Calculated properties

1. GaAl2B2As5 (R3m): PBEsol shear modulus (VRH average) 52.15 GPa, Hill Young's modulus E_H 130.2 GPa, elastic tensor component C11 155.3 GPa, elastic tensor component C12 45.31 GPa, elastic tensor component C13 43.61 GPa
2. Y3IrNi2Al3 (P-62m): BLYP (remark: doubtful: it includes the strain energy of another functional's geometry) heat of formation -0.79 eV/atom
3. V9W (P21/m), (010) surface, t_film = 8.4 Å: WC density of states within about 0.2 eV of the Fermi energy 1.460 states/eV per atom
4. LaGa3 (C2/m): PET-OMat-S (machine-learned potential) mean atomic volume 22.0 A^3/atom